According to DFT (PBEsol), trigonal GaAlNSb (#156) has a density of 5.188 g/cm³, a mean distance to the nearest neighbour of 2.118 Å, a lattice constant a of 3.602 Å, a lattice constant c of 6.622 Å and a mean distance from the Al site to its first shell of neighbours of 1.867 Å.

According to AM05, CrMoO6 (P21/m) has a calculated smallest direct gap of 1.684 eV.